First-principles data

Calculations on a Si atom (bonded to 1 O at 1.69 Å, 1 S at 2.04 Å, 1 Si at 2.31 Å and 1 Ge at 2.32 Å; bonded to the added S; 0.7 Å into the Si0.75Ge0.25 from the Si0.75Ge0.25/SiO2 interface at the channel's upper face) at a Si dangling bond (backed by one Ge, one O and one Si) with added S (charge -1; 0.2 Å into the Si0.75Ge0.25 from the Si0.75Ge0.25/SiO2 interface at the channel's upper face) in a stack of HfO$_2$/SiO$_2$ on strained Si$_{0.75}$Ge$_{0.25}$(001) with the in-plane lattice constant of Si with r²SCAN ΔSCF on HSE06 geometries (remark: atoms' shifts narrowly missed their lab check; one small model of the interface; the alloy is an ordered stand-in; the frozen core made Si's shifts 12% too large in test molecules) yield a Si 2p core-level shift (CLS) referenced to the same atom in the defect-free cell of -0.65 eV. Calculations on a Si atom (bonded to 1 B at 2.05 Å and 3 Si at 2.38 to 2.39 Å; bonded to the added B; 1.7 Å into the Si from the Si/SiO2 interface at the channel's upper face) at a Si dangling bond (backed by two Si and one O) with B in place of the Si (charge 0; 1.0 Å into the Si from the Si/SiO2 interface at the channel's upper face) in a stack of HfO$_2$/SiO$_2$/Si(001) with HSE06 ΔSCF (remark: atoms' shifts narrowly missed their lab check; one small model of the interface; the frozen core made Si's shifts 12% too large in test molecules) yield a Si 2p core-level shift (CLS) referenced to the same atom in the defect-free cell of 0.00 eV. With r²SCAN ΔSCF on HSE06 geometries, we obtain for a Si atom (bonded to 3 N at 1.82 to 1.93 Å; 5.5 Å from the defect's centre; 2.1 Å into the amorphous Si3N4 from the interface) at a Si dangling bond (backed by three N) with Al in place of the Si (charge -3; spin moment 1 μB; 2.1 Å into the amorphous Si3N4 from the interface) in a stack of SiO2 on Si3N4 (remark: atoms' shifts narrowly missed their lab check; one small model of the interface; the mean of any spin-split line; the frozen core made Si's shifts 12% too large in test molecules) a Si 2p core-level shift (CLS) referenced to the same atom in the defect-free cell of -4.04 eV. Calculations on the Si–H complex (Si$_\text{La}$–H$_\text{i}$) in A-type La$_2$O$_3$ (charge 0, atom: Si with 4 O at 1.65 to 1.68 Å, part of the defect) with HSE06 ΔSCF on r²SCAN geometries (remark: such values missed their lab check; the frozen core may make Si's shifts 10 to 20% too large) yield a Si 2p core-level binding energy shift relative to substitutional Si on the La site in charge state +1 of -0.05 eV. Calculations on a Si atom (bonded to 1 H at 1.46 Å and 3 O at 1.60 to 1.62 Å; bonded to the added H; 2.7 Å into the amorphous SiO2 from the interface) at interstitial H (charge -1; 4.1 Å into the amorphous SiO2 from the interface) in a stack of monoclinic HfO$_2$(001)/amorphous SiO$_2$ stack with r²SCAN ΔSCF on HSE06 geometries (remark: atoms' shifts narrowly missed their lab check; one small model of the interface; the frozen core made Si's shifts 12% too large in test molecules) yield a Si 2p core-level shift (CLS) referenced to the same atom in the defect-free cell of -0.71 eV. With HSE06 ΔSCF, we obtain for a Si atom (bonded to 3 Si at 2.35 to 2.51 Å; 2.0 Å from the defect's centre; 6.2 Å into the Si from the interface) at a Si vacancy (charge 0; 7.7 Å into the Si from the interface) in a stack of SiO$_2$/Si(001) under 1.5% biaxial compressive strain (remark: atoms' shifts narrowly missed their lab check; one small model of the interface; the frozen core made Si's shifts 12% too large in test molecules) a Si 2p core-level shift (CLS) referenced to the same atom in the defect-free cell of 0.18 eV. With r²SCAN ΔSCF on HSE06 geometries, we obtain for a Si atom (bonded to 3 N at 1.72 to 1.86 Å and 1 Si at 2.46 Å; 3.5 Å from the defect's centre; 0.3 Å into the amorphous Si3N4 from the interface) at interstitial H (charge +1; 0.4 Å into the Si from the interface) in a stack of Si$_3$N$_4$/Si(001) (remark: atoms' shifts narrowly missed their lab check; one small model of the interface; the frozen core made Si's shifts 12% too large in test molecules; includes this model's interface dipole) a ΔE$_B$(Si 2p) referenced to the mean E$_B$ inside the Si without the defect of 2.26 eV. Calculations on the Si–Si complex (SiC–SiC) in 4H-SiC (4H polytype, charge +2, on the C site with 4 Si at 1.88 to 1.90 Å, atom: Si with 3 C at 1.84 to 1.88 Å and 1 Si at 2.34 Å, bonded to the defect's own Si) with HSE06 ΔSCF on r²SCAN geometries (remark: such values missed their lab check; the frozen core may make Si's shifts 10 to 20% too large) yield a silicon 2p core-electron binding energy minus its value at the same site in the defect-free lattice of 0.80 eV and a Si 2p BE shift referenced to the mean over Si sites in the pristine host of 0.78 eV. Calculations on the Ca–Si complex (CaY–SiY) in C-type Y$_2$O$_3$ (charge 0, on the Y site with 6 O at 2.25 to 2.33 Å, atom: Si with 4 O at 1.67 to 1.69 Å, part of the defect) with PBEsol ΔSCF on r²SCAN geometries (remark: such values missed their lab check; the frozen core may make Si's shifts 10 to 20% too large) yield a Si 2p core-level binding energy shift relative to substitutional Si on the Y site in charge state +1 of -0.28 eV. Calculations on a Si atom (bonded to 4 O at 1.60 to 1.63 Å; 4.6 Å into the amorphous SiO2 from the interface) in a stack of SiO2 on diamond(111) with HSE06 ΔSCF (remark: atoms' shifts narrowly missed their lab check; one small model of the interface; the frozen core made Si's shifts 12% too large in test molecules) yield a Si 2p XPS peak shift towards higher binding energy from the average position inside the amorphous SiO$_2$ of 0.15 eV. Calculations on a Si atom (bonded to 3 Si at 2.35 to 2.49 Å; 2.1 Å from the defect's centre; 0.6 Å into the Si from the interface) at a Si vacancy (charge 0; 2.0 Å into the Si from the interface) in a stack of Si$_{0.5}$Ge$_{0.5}$ biaxially strained to match the underlying Si(001) substrate with r²SCAN ΔSCF on HSE06 geometries (remark: atoms' shifts narrowly missed their lab check; one small model of the interface; the frozen core made Si's shifts 12% too large in test molecules; includes this model's interface dipole) yield a Si 2p binding energy shift referenced to the average in the interior of defect-free Si$_{0.5}$Ge$_{0.5}$ of -0.22 eV. With PBEsol ΔSCF on HSE06 geometries, we obtain for a Si atom (bonded to 4 C at 1.87 to 1.94 Å; 3.0 Å from the defect's centre; 3.4 Å into the 4H-SiC from the interface at the Si face (0001) of 4H-SiC) at interstitial H (charge +1; 4.6 Å into the 4H-SiC from the interface at the Si face (0001) of 4H-SiC) in a stack of Al2O3 on 4H-SiC(0001) (remark: atoms' shifts narrowly missed their lab check; one small model of the interface; the frozen core made Si's shifts 12% too large in test molecules) a ΔBE(Si 2p) vs. the interior average of defect-free 4H-SiC of 0.83 eV, a silicon 2p chemical shift excluding final-state screening, referred to the average photoemission line inside the defect-free SiC (4H polytype) of 0.80 eV and a final-state term of ΔBE(Si 2p) vs. avg. BE inside defect-free 4H-SiC of 0.03 eV.